Computed values

* NaHCl2 (No. 166): r2SCAN nearest-neighbour H–Cl distance 1.55 angstrom, nearest-neighbour Na–Cl distance 2.81 angstrom
* Sc6CS5 (No. 12): r2SCAN nearest-neighbour Sc–C distance 2.32 angstrom, nearest-neighbour Sc–S distance 2.58 angstrom
* Sc4La5 (No. 139): r2SCAN shortest Sc–Sc bond length 3.21 angstrom, shortest La–La bond length 3.52 angstrom
* AgPtLa (No. 62): r2SCAN nearest-neighbour Pt–Ag distance 2.88 angstrom, nearest-neighbour La–Pt distance 3.02 angstrom
* PuKO3Cl (No. 63): r2SCAN+U nearest-neighbour Pu–O distance 1.78 angstrom, nearest-neighbour K–O distance 2.79 angstrom, nearest-neighbour Cl–O distance 2.95 angstrom
* CsCl-type rhodium aluminide: r2SCAN nearest-neighbour Rh–Al distance 2.58 angstrom
* Mo2VB4 (No. 71): r2SCAN shortest B–B bond length 1.72 angstrom, nearest-neighbour Mo–B distance 2.28 angstrom, nearest-neighbour V–B distance 2.33 angstrom
* Bi2YLi3 (No. 164): r2SCAN nearest-neighbour Li–Bi distance 2.78 angstrom, shortest Li–Li bond length 2.89 angstrom, nearest-neighbour Y–Bi distance 3.23 angstrom